Calculated properties

At the r²SCAN level, Ba2BrF3 (P-3m1, trigonal) shows a hole effective mass in the ab plane of 2.4 m_0. According to r²SCAN, Zr2N (R-3m) has a principal EFG component Vzz at the Zr site of -0.62 ×10²¹ V/m², an EFG asymmetry parameter η at the Zr site of 0.00, a magnitude of e²qQ/h at the Zr site of 2.65 MHz, a highest pure quadrupole resonance frequency of zirconium of 0.794 MHz, a principal EFG component Vzz at the N site of 0.23 ×10²¹ V/m² and an EFG asymmetry parameter η at the N site of 0.00. At the r²SCAN+rVV10 level, ordered Y2Sn0.5Ge0.5Te (I-4m2, tetragonal) shows a tellurium 5p occupation number per atom of 4.5 and a centroid of the occupied Te 5p PDOS (EF = 0) of -3.76 eV. At the r²SCAN with spin–orbit coupling level, BiBrCl4 (C2/c) shows a spin splitting of the valence band of 0.00 meV, a valence-band linear Rashba/Dresselhaus spin-splitting coefficient of 0.00 eV Å, a spin splitting ΔCB of 0.00 meV and a conduction-band spin-splitting constant α of 0.00 eV Å. According to r²SCAN, Hf5Ru4In (P4/mmm) has a principal EFG component Vzz at the In site of -6.96 ×10²¹ V/m², an EFG asymmetry parameter η at the In site of 0.00, a magnitude of e²qQ/h at the In site of 130 MHz and a highest pure quadrupole resonance frequency of indium of 21.7 MHz. At the r²SCAN+rVV10 level, Np2MgK2S6 (C2/m, monoclinic) shows a cell volume per atom of 27.1 A^3/atom. According to r²SCAN, Cr5GaSe8 (C2/m, monoclinic) has a principal EFG component Vzz at the Ga site of 2.32 ×10²¹ V/m², an EFG asymmetry parameter η at the Ga site of 0.89, a magnitude of e²qQ/h at the Ga site of 9.57 MHz and a highest pure quadrupole resonance frequency of gallium of 5.39 MHz. At the r²SCAN level, In2Zn9Ca (R-3m, rhombohedral) shows a reflectance (λ = 450 nm) of 81 %, a reflectance (λ = 550 nm) of 79 %, a reflectance (λ = 633 nm) of 77 % and a reflectance (λ = 650 nm) of 77 %.